First-principles data

- unpassivated IrO2(110) surface, etch step *Ir + *OH + HF(g) → *Ir-F + H2O(g) (HF turning OH into H2O; once the site has reacted with 1 HF), 1.20 nm² surface cell: r²SCAN+rVV10 (remark: the saddle covers only part of the step) zero-point correction to the activation barrier from the adsorbed state 0.03 eV, ZPE correction to ETS (referenced to separated reactants) 0.11 eV
- (2×1) Ge(100) with one hydrogen atom chemisorbed on each atom of the surface dimers, etch step (*Ge)2(*GeH)GeCl + HCl(g) → (*Ge)(*GeH)GeCl2 + *GeH (HCl breaking the Ge-Ge back bond), 1.28 nm² surface cell: r²SCAN+rVV10 ZPE correction to the activation energy from the adsorbed state -0.08 eV, zero-point vibrational energy (ZPVE) contribution to the transition state energy relative to isolated reactants -0.04 eV, ΔZPE for reactant adsorption 0.04 eV, ZPE correction to the reaction energy (separated reactants → product) 0.04 eV
- Si(100)-(2×1), with one Cl on each dimer atom, etch step (*Si)2SnCl2 + Cl(g) → (*Si)SnCl3 + *Si• (Cl• breaking the Sn-Si back bond, from the Sn side; once the site has reacted with 1 Cl2; Sn in place of the reacting Si atom), 1.18 nm² cell: r²SCAN+rVV10 (remark: a structure isn't fully relaxed; includes the strain of a crowded layer; its electronic state is in doubt) zero-point correction to the activation barrier from the adsorbed state -0.01 eV
- hydroxylated rutile SnO2(110), with 4.7 terminal OH and 4.7 bridging OH per nm², reaction O-H* + SnCl2 → O-SnCl* + HCl (first ligand exchange), 1.29 nm² cell: r²SCAN+rVV10 (remark: other bonds change too; sensitive to the slab's thickness) zero-point energy correction to the activation energy from the adsorbed state -0.11 eV, zero-point correction to E_ads before reaction 0.02 eV
- fluorinated wurtzite ZnO(10-10) with 11.9 F/nm², ligand transfer F* + SiBr(CH3)3 → Br* + SiF(CH3)3, which hands Br to a top Zn atom (originally bonded to 4 F and 1 O), 1.34 nm² surface cell: r²SCAN+rVV10 (remark: the surface is metastable, as it has a lower form) zero-point correction to the activation barrier from the adsorbed state -0.02 eV, ZPE correction to ETS (referenced to separated reactants) -0.01 eV, ΔZPE of adsorption before reaction 0 eV, ΔZPE of reaction (separated reactants → separated products) 0.01 eV
- amorphous Si2N2O with 1.7 NH2, 3.4 OH and 3.4 NH per nm², etch step (*N)(*O)2Si(NH2) + HF(g) → (*N)(*O)SiF(NH2) + *OH (HF breaking the Si-O back bond), at the Si that starts bonded to O at 1.63, O at 1.64, N at 1.71 and N at 1.72 Å, whose 1.63 Å bond breaks, 1.18 nm² cell: r²SCAN+rVV10 (remark: one patch of a glass that a learned potential made; one site of one small amorphous model; the surface is metastable, as it has a lower form) ZPE correction to the activation energy from the adsorbed state -0.04 eV, zero-point vibrational energy (ZPVE) contribution to the transition state energy relative to isolated reactants 0.05 eV, ΔZPE for reactant adsorption 0.09 eV
- clean ZnS(110) in the B3 (zinc-blende) structure, etch step HF(g) → F (on 1 Zn) + H (on 1 S), with the surface's Zn-S parted (HF splitting its H-F bond, starting over Zn and S), 1.22 nm² surface cell: r²SCAN+rVV10 zero-point correction to the activation barrier from the adsorbed state -0.09 eV, ZPE correction to ETS (referenced to separated reactants) -0.04 eV, ΔZPE of adsorption before reaction 0.06 eV
- clean GaAs (111)A substrate with the (2×2) surface structure, reaction H2O(g) → OH* + H* (dissociative adsorption; OH goes to the Ga atom and H to the As atom) at two bonded surface atoms (bare Ga and bare As), 1.66 nm² surface cell: r²SCAN+rVV10 zero-point energy correction to the activation energy from the adsorbed state -0.16 eV, zero-point vibrational energy (ZPVE) correction to the TS energy, relative to the separated reactants -0.08 eV, zero-point correction to E_ads before reaction 0.08 eV, zero-point energy correction to the reaction energy from the separated reactants to the product -0.03 eV
- hydroxylated anatase TiO2(001) surface with a terminal OH density of 4.7 nm⁻², reaction O-H* + ZrCl4 → O-ZrCl3* + HCl (first ligand exchange), 1.28 nm² surface cell: r²SCAN+rVV10 zero-point energy correction to the activation energy from the adsorbed state -0.11 eV, zero-point vibrational energy (ZPVE) correction to the TS energy, relative to the separated reactants -0.07 eV, zero-point correction to E_ads before reaction 0.04 eV, ΔZPE of reaction (separated reactants → separated products) -0.11 eV
- bare NiO(100), ligand transfer O* + CCl4 → O-CCl3* + Cl*, which hands Cl to a top Ni atom (originally bonded to 5 O), 1.38 nm² cell: r²SCAN+rVV10 (remark: its electronic state is in doubt; other bonds change too) zero-point correction to the activation barrier (from an intermediate) -0.06 eV, ZPE correction to ETS (referenced to separated reactants) -0.05 eV
- GaN(0001):OH/H2O (3:1 over the surface Ga atoms), reaction O-H* + Si2Cl6 → O-Si(SiCl3)Cl2* + HCl (first ligand exchange; SiCl3 = trichlorosilyl), 1.05 nm² surface cell: r²SCAN+rVV10 (remark: a more strongly bound state lies off this path; other bonds change too; the polar slab has an unscreened field) zero-point energy correction to the activation energy from the adsorbed state -0.07 eV, zero-point correction to E_ads before reaction 0.08 eV
- bare AlN film surface, (10-10) orientation, reaction WF6 → WF5* + F* (dissociative adsorption), 0.93 nm² surface cell: r²SCAN+rVV10 zero-point energy correction to the activation energy from the adsorbed state -0.02 eV, zero-point vibrational energy (ZPVE) correction to the TS energy, relative to the separated reactants -0.01 eV, zero-point correction to E_ads before reaction 0.01 eV